When HgZnSSe [P2221] is calculated with PET-MAD-S 1.6 (machine-learned potential), the G_VRH is 20.94 GPa, the Hill Young's modulus EH is 56.11 GPa and the ν_VRH is 0.340. We ran r2SCAN meta-GGA on the (100) surface of SrIn2Bi [Pmmn] (7.3 Å film) (remark: doubtful) and found that its workfunction is 2.57 eV. When a (111) film of DyAl3 (about 7 Å thick, with Sc for the outermost Dy) is calculated with DFT (PBEsol), the average nearest-neighbor distance is 2.852 Å, the distance between the outermost atomic planes is 4.897 Å and the nearest-neighbour separation between a substitutional atom and the host film is 2.865 Å. We ran r2SCAN meta-GGA on MgSr2Ba6 [Cm, No. 8] and found that its V/N is 56.9 Å³ per atom. We ran MACE-MPA-0+D3(BJ) (machine-learned potential) on a (100)-oriented surface of Sn2Ba3 [P4_32_12, No. 96] (9.8 Å thick film) and found that its E_surf is 0.63 J/m². We ran PET-OMat-S (machine-learned potential) on a neutral Ti-on-Fe antisite (site 2 of 4) in Ti3Fe8Pt [P3m1] (36-atom cell, from the pure elements) and found that its E_form is -0.31 eV. We ran HSE06 hybrid DFT on a (001)-oriented surface of Nb2Ta [I4/mmm, No. 139] (4.9 Å thick film) and found that its workfunction is 3.53 eV. When Ti2Hf2N3 [P-1, No. 2] is calculated with r2SCAN+SOC, the density of states within about 0.4 eV of the Fermi energy is 0.415 states/eV per atom.